| compound | symmetry | system | theory | remark | result |
|---|---|---|---|---|---|
| Na3AsS4 | Pmn21, orthorhombic | - | mTASK | - | median ħω of optical transitions 10.07 eV |
| In3P2Sb | Cm | Pb substituting for In (site 6 of 6), 1 in 18 | r2SCAN | doubtful | energy of substitution 1.24 eV |
| Ag2TeI4 | I4/m | (100) surface, 12.0 Å film | LDA | - | computed min. direct gap 0.788 eV |
| ordered W0.5Mo0.5Pt | Pm, monoclinic | rhenium-for-molybdenum substitution (next to 2 Mo, 8 Pt and 2 W), 1 of 8 replaced | PBEsol | - | average DOS within approximately ±0.4 eV of the Fermi level 0.755 states/eV per atom |